DFT results

TbFeSi (space group P4/nmm) by DFT-r2SCAN → bulk modulus K 93 GPa
AgMg2InS4 (space group Pmn21), temperature: 300 by Boltzmann equation in the hybrid HSE06 → mean phonon thermal conductivity at 300 K from Boltzmann transport with the HSE06 hybrid functional 2.89 W m-1 K-1, smallest principal value of the HSE06 BTE lattice thermal conductivity tensor at 300 K 2.36 W m-1 K-1, HSE06 Boltzmann-transport lattice thermal conductivity anisotropy (highest/lowest direction) at 300 K 1.46, mean phonon Γ/ω (HSE06, 300 K) 2.2 %, relative coherence contribution to the lattice thermal conductivity at 300 K (HSE06) 5.19 %
ZrCo$_{3}$B$_{2}$ (space group P6/mmm) by r2SCAN+rVV10 → net magnetization 0.00 μ_B/atom
CuAu-I-type GaSb$_{0.5}$As$_{0.5}$ by HSEsol → static relative permittivity 14.4